formula	symmetry	system	method	remark	result
low quartz (SiO2)	-	Hg_{Si}, charge +1, spin 3/2, about C1 symmetry, nucleus: O with 1 Si at 1.69 Å and 1 Hg at 1.98 Å, 2.99 Å from the atom with the most spin	DD-PBE0 on HSE06 geometries	a lower, rearranged state exists; the ground state is unsure	¹⁷O isotropic hyperfine coupling constant -22.5 MHz; axial component of the ¹⁷O hyperfine tensor, (A∥ − A_iso)/2 -43.7 MHz; ¹⁷O quadrupolar coupling constant CQ -13.2 MHz; N↑ − N↓ in the atom's Voronoi cell 0.860 electrons
α-Al2O3	R-3c, rhombohedral	F_{O}-N_{O}, charge -1, spin 1/2, about C1 symmetry, nucleus: O with 4 Al at 1.82 to 2.11 Å, 2.11 Å from the atom with the most spin	r2SCAN on HSE06 geometries	this charge is never the stable one; in a test radical the isotropic part was over 25% off the all-electron value	¹⁷O isotropic hyperfine coupling constant -89.4 MHz; axial component of the ¹⁷O hyperfine tensor, (A∥ − A_iso)/2 -5.03 MHz
monoclinic HfO2	P21/c, monoclinic	Nb_{Hf}-Si_{Hf}, charge -2, spin 1/2, about C1 symmetry, nucleus: O with 3 Hf at 2.07 to 2.15 Å, 6.22 Å from the atom with the most spin	PBEsol on HSE06 geometries	may be spin-contaminated	¹⁷O isotropic hyperfine coupling constant 23.8 MHz; axial component of the ¹⁷O hyperfine tensor, (A∥ − A_iso)/2 3.33 MHz; ¹⁷O quadrupolar coupling constant CQ 0.77 MHz; N↑ − N↓ in the atom's Voronoi cell -0.039 electrons
baddeleyite (ZrO2)	-	Os_{Zr}, charge +1, spin 3/2, about C1 symmetry, nucleus: O with 1 Os at 2.04 Å and 3 Zr at 2.23 to 2.52 Å, 2.04 Å from the atom with the most spin	r2SCAN on HSE06 geometries	in a test radical the isotropic part was over 25% off the all-electron value	¹⁷O isotropic hyperfine coupling constant -6.44 MHz; axial component of the ¹⁷O hyperfine tensor, (A∥ − A_iso)/2 3.15 MHz
ZrHfO4	Pc, monoclinic	Mg_{Hf}-W_{Hf}, polar orthorhombic phase, Hf and Zr in alternate (001) planes, charge -1, spin 1/2, about C1 symmetry, nucleus: O with 1 W at 1.92 Å and 2 Zr at 2.11 to 2.19 Å, 1.92 Å from the atom with the most spin	PBEsol on HSE06 geometries	-	¹⁷O isotropic hyperfine coupling constant 2.62 MHz; axial component of the ¹⁷O hyperfine tensor, (A∥ − A_iso)/2 -3.93 MHz; N↑ − N↓ in the atom's Voronoi cell 0.025 electrons
β-Ga2O3	-	F_{O}-Fe_{Ga}, charge 0, spin 2, on the O site with 3 Ga at a mean 1.91 Å and the Ga site with 6 O at a mean 2.00 Å, about C1 symmetry, nucleus: O with 3 Ga at 1.84 to 2.03 Å and 1 Fe at 2.13 Å, 2.13 Å from the atom with the most spin	PBEsol on HSE06 geometries	-	¹⁷O isotropic hyperfine coupling constant -11.4 MHz; axial component of the ¹⁷O hyperfine tensor, (A∥ − A_iso)/2 -2.71 MHz; N↑ − N↓ in the atom's Voronoi cell 0.064 electrons
MgO	Fm-3m	Li on Mg's site next to Sc on Mg's site, charge +1, spin 1/2, about Cs symmetry, nucleus: O with 6 Mg at 2.08 to 2.13 Å, 2.94 Å from the atom with the most spin, mean of 2 alike	HSE06	HSE06, which gave the structure, may spread the hole too far	¹⁷O isotropic hyperfine coupling constant -1.47 MHz; axial component of the ¹⁷O hyperfine tensor, (A∥ − A_iso)/2 -5.21 MHz; ¹⁷O quadrupolar coupling constant CQ -0.72 MHz; asymmetry parameter of the electric-field-gradient (EFG) tensor 0.48; N↑ − N↓ in the atom's Voronoi cell 0.029 electrons; net p-electron spin within the atom's projector augmented-wave sphere 0.026 electrons